Simulation summary

Mo(110)/wz-Al₀.₆₇Sc₀.₃₃N(0001)/Mo(110) heterostructure under short-circuit conditions, 8 cation planes thick, ordered alloy with zigzag chains of the rarer cation, bcc Mo strained to fit the film, single domain, with 1/3 F added for each outermost cation at its top interface, polarized toward the top interface by TASK on r2SCAN+rVV10 geometries (remark: not checked against measurements) → E_z in the film (+z along the out-of-plane polarization) 2.3 MV/cm